Calculated properties

Calculations on the V<sub>Cu</sub><sup>0</sup> defect (4-fold site) in NaCu<sub>4</sub>S<sub>4</sub> (space group #164) (pure-element reservoirs, 36-atom supercell) with GGA-PBEsol yield a defect formation energy of 0.92 eV.
With HSE12s, we obtain for the (010) ScPdAu<sub>4</sub> surface (space group #12) (12.9-Å-thick slab) an electronic DOS in a window of about ±0.2 eV centered on the Fermi energy of 0.352 states/eV per atom.
Calculations on the (001) AuAl surface (space group #129) (21.0-Å-thick slab) with r2SCAN+D4 yield a surface energy σ of 1.19 J m-2.
With GGA-PBEsol, we obtain for the (110) MgSc<sub>3</sub>Ir<sub>2</sub> surface (space group #123) (8.8-Å-thick slab) (remark: doubtful) an electronic DOS in a window of about ±0.2 eV centered on the Fermi energy of 0.842 states/eV per atom.
With r²SCAN, we obtain for Ca3Pd2Ag (space group P4/mmm) an electronic DOS in a window of about ±0.4 eV centered on the Fermi energy of 0.382 states/eV per atom.
Calculations on the (0001) TaSn<sub>2</sub> surface (space group #180) (9.8-Å-thick slab) with r²SCAN yield a surface energy σ of 1.32 J m-2.
With r²SCAN, we obtain for the (100) CeRh<sub>2</sub>Ge<sub>2</sub> surface (space group #139) (4.1-Å-thick slab) (remark: doubtful) a workfunction of 4.21 eV.
Calculations on Cr<sub>4</sub>GeSe<sub>8</sub> (space group #216) with LDA yield an electronic DOS in a window of about ±0.4 eV centered on the Fermi energy of 0.342 states/eV per atom, a DOS spin polarization near E<sub>F</sub> of 67.92 % and a highest spin magnetic moment among all atomic sites of 3.199 Bohr magnetons.